First-principles data

## Sc3Co2Zn (P4/mmm)
PBEsol+SOC results
net moment: 0.0 μB per atom